First-principles data

With r2SCAN with a full core hole, we obtain for an O atom (of a hydroxyl; neighbours Ga at 1.86 Å (which has 4 O), In at 2.19 Å (6 O); H at 0.995 Å; 1.0 Å from the defect) at interstitial H (charge +1; as a hydroxyl; nearest metals Ga at 2.5 Å, In at 2.7 Å, Zn at 2.8 Å, Ga at 3.1 Å and In at 3.1 Å) in amorphous In-Ga-Zn oxide (In:Ga:Zn = 3:2:1) (remark: such values missed their lab check; a learned potential made the glass; includes a lasting rearrangement of the glass) an O K-edge absorption onset shift relative to the same atom without the defect of 2.13 eV and a change in oxygen K-edge X-ray absorption centroid energy from that of the same atom without the defect of 1.28 eV.
With BEEF-vdW on rev-vdW-DF2 geometries, we obtain for an ordered monolayer of the sulfonic acid C8H18O3S (R-SO3H → RSO3* + ½ H2, R = octyl) on bare NiAl(110) (4.33 molecules per nm², 1 per cell) (remark: this kind of calculation missed its lab check; such changes were mostly too negative) an overlayer-induced change in work function ΔW of -1.35 eV.